amorphous form of Ga2O3, O atom (bonded to 3 Ga; 2.71 Å from the defect) at interstitial H (charge -1; as H on metal; nearest metals Ga at 1.5 Å, Ga at 2.2 Å, Ga at 2.7 Å, Ga at 2.8 Å and Ga at 2.9 Å) | LAK on r2SCAN geometries (remark: such values missed their lab check; a learned potential made the glass; usually not the lowest form at this charge) | nuclear quadrupole coupling constant C_Q of ¹⁷O 4.68 MHz
(010) YF3 with one additional YF3 unit, reaction Y(hfac)3* → Y(hfac)3(g) at the added Y atom (originally bonded to 6 F), 1.66 nm² cell | r2SCAN+rVV10 (remark: not checked against measurements) | energy to desorb the etch product 2.78 eV
m-zirconium oxide, Ti_Zr-N_O associate, in its lowest form at each charge | DD-r2SCAN (remark: its two charges lie on unlike sites or axes; not checked against measurements) | E(+2/−1) - E_VBM 2.37 eV | dε(+2/-1)/dP, referenced to the VBM 2 meV/GPa | d[EC − ε(+2/-1)]/dP 0 meV/GPa
otherwise clean (110)-oriented GaAs surface, reaction C2H5* + H* → C2H6(g) (recombinative desorption) at two bonded surface atoms (Ga-C2H5 and As-H), 1.35 nm² cell | HSE06-D3(BJ)//r2SCAN+rVV10 (remark: r2SCAN+rVV10 missed its lab check on barriers; a higher saddle may lie on the way) | forward activation energy 1.55 eV | backward barrier from the adsorbed products 1.93 eV
P21/c HfO2 with 6.25% of the cations replaced by La, charge-balanced by O vacancies at 1.56% site concentration, clamped to the polar phase's (001) plane at 0% biaxial strain, in its own lowest orientation, one quasi-random Hf30La2O63 cell | GGA-PBEsol (remark: not checked against measurements) | total energy relative to the ferroelectric orthorhombic (Pca2_1) film -27.3 meV per formula unit
SiH2Cl2* dissociating to SiHCl2* + H* on Ni/Si-terminated NiSi(111) at 1.3 iPr-amd/nm², 1.54 nm² cell, iPr-amd: N,N'-diisopropylacetamidinate | RPBE//rev-vdW-DF2 (remark: not checked against measurements) | ΔE of reaction with adsorbates at infinite separation -0.60 eV
Zr (zirconium) [P6_3/mmc, No. 194], vacancy-mediated Sb diffusion, on Zr's site, paired with a vacancy of Zr | r²SCAN (remark: this method missed its lab check on differences between solutes) | activation energy of diffusion with equilibrium vacancies 3.10 eV | Q at fixed vacancy concentration 0.80 eV
α-quartz silicon dioxide, H_i-V_O associate, net spin 0 μB at charge +1 and 1 μB at charge 0 | DD-r2SCAN (remark: one charge is never the lowest (negative U); such values missed their lab check) | vertical electron photoionization energy of the defect in charge state 0 6.83 eV | vertical optical emission energy, defect to valence band, charge 0 before capture 3.75 eV